Simulation summary

SrLaCo2O5 [P4/mmm]
functional: BEEF-vdW
near-Fermi-level density of states (DOS, window half-width ≈ 0.4 eV): 0.723 states/eV per atom
spin polarization near the Fermi level: -49.53 %
highest spin moment of any atom: 1.516 μB

AlAgAu2Te4 [I-42m], neutral V_Te, 32-atom cell
functional: r²SCAN
near-Fermi-level density of states (DOS, window half-width ≈ 0.4 eV): 0.449 states/eV per atom

Co3IrZr2 [R-3m], neutral V_Co, 24-atom cell
functional: r²SCAN
near-Fermi-level density of states (DOS, window half-width ≈ 0.4 eV): 1.155 states/eV per atom

Ti2CaO4 [Cmcm], Lu_Ca, 1 in 6
functional: GGA-PBEsol
near-Fermi-level density of states (DOS, window half-width ≈ 0.4 eV): 0.429 states/eV per atom

AuPd2La5 [I4/mcm], neutral Au_La (14-fold site), 32-atom cell
functional: HSE06
near-Fermi-level density of states (DOS, window half-width ≈ 0.4 eV): 0.899 states/eV per atom

ZnRuSr2O6 [C2/m]
functional: GGA-PBEsol
near-Fermi-level density of states (DOS, window half-width ≈ 0.4 eV): 0.387 states/eV per atom
spin polarization near the Fermi level: 65.03 %
highest spin moment of any atom: 1.060 μB

Al2Co2Ir2MnHf [P-4m2]
functional: GGA-PBEsol
near-Fermi-level density of states (DOS, window half-width ≈ 0.4 eV): 0.309 states/eV per atom
spin polarization near the Fermi level: 43.62 %
highest spin moment of any atom: 3.087 μB

monoclinic MoTe2
functional: OFR2
near-Fermi-level density of states (DOS, window half-width ≈ 0.4 eV): 0.340 states/eV per atom

Mn2MoWPt2Ni2 [Fmmm]
functional: WC
remark: doubtful
near-Fermi-level density of states (DOS, window half-width ≈ 0.4 eV): 0.852 states/eV per atom
spin polarization near the Fermi level: -14.28 %
highest spin moment of any atom: 1.770 μB

Nb2Zn3Ga [R-3m]
functional: rVV10
near-Fermi-level density of states (DOS, window half-width ≈ 0.4 eV): 0.466 states/eV per atom

SnCuRhMg [F-43m], In_Sn, 25% In
functional: r²SCAN
remark: doubtful
near-Fermi-level density of states (DOS, window half-width ≈ 0.4 eV): 0.372 states/eV per atom

MgAgAs-type SnAuTm
functional: HSE06
near-Fermi-level density of states (DOS, window half-width ≈ 0.4 eV): 1.539 states/eV per atom
spin polarization near the Fermi level: -88.26 %
highest spin moment of any atom: 1.725 μB

AlB2-type TaB2 [P6/mmm]
functional: optB88-vdW
near-Fermi-level density of states (DOS, window half-width ≈ 0.4 eV): 0.321 states/eV per atom

CaLa2Zn [P4/mmm], neutral La vacancy, 32-atom cell
functional: HSE06
near-Fermi-level density of states (DOS, window half-width ≈ 0.4 eV): 0.779 states/eV per atom

Ni2CuFe3Pd [P1]
functional: HISS
near-Fermi-level density of states (DOS, window half-width ≈ 0.4 eV): 0.268 states/eV per atom
spin polarization near the Fermi level: -25.39 %
highest spin moment of any atom: 3.307 μB

PdPt7 [Fm-3m], Ag_Pt (next to 12 Pt), 1 in 28
functional: r2SCAN+SOC
near-Fermi-level density of states (DOS, window half-width ≈ 0.4 eV): 1.347 states/eV per atom

AgLaMg2 [F-43m], Al_Mg (next to 4 Ag and 4 Mg), 1 in 16
functional: r2SCAN+SOC
near-Fermi-level density of states (DOS, window half-width ≈ 0.4 eV): 0.495 states/eV per atom

Ni4Zr3Ge2Si2 [C2/m], neutral H_i, 33-atom cell
functional: r²SCAN
near-Fermi-level density of states (DOS, window half-width ≈ 0.4 eV): 0.381 states/eV per atom

Ca2TaPt3Ge4 [C222]
functional: optB88-vdW
near-Fermi-level density of states (DOS, window half-width ≈ 0.4 eV): 0.419 states/eV per atom

In2Pd3PtY2 [P3m1], Pb_In (next to 6 Pd), 1 in 8
functional: GGA-PBEsol
near-Fermi-level density of states (DOS, window half-width ≈ 0.4 eV): 0.545 states/eV per atom

Rh3ScSi7 [R-3c], Sn_Si (9-fold site), 1 in 28
functional: vdW-DF3-opt1
near-Fermi-level density of states (DOS, window half-width ≈ 0.4 eV): 0.227 states/eV per atom

In2Pd3S2 [R-3m]
functional: HSE06
near-Fermi-level density of states (DOS, window half-width ≈ 0.4 eV): 0.328 states/eV per atom

FeRe [Pmma]
functional: BLYP
near-Fermi-level density of states (DOS, window half-width ≈ 0.4 eV): 0.984 states/eV per atom

BaNi2Ge [R-3m], Ag substituting for Ni, 1 in 16
functional: GGA-PBEsol
near-Fermi-level density of states (DOS, window half-width ≈ 0.4 eV): 0.685 states/eV per atom